Calculated properties

magnesium in place of an tungsten atom in amorphous WSi2, averaged over sites / RPBE on r2SCAN geometries (remark: not checked against measurements; a learned potential made the glass; only 2 sites gave a value; sites were chosen for an easy hop of the host's atom) / difference in vacancy-mediated diffusion activation energy from W self-diffusion, taken as barrier difference less vacancy binding energy: -1.88 eV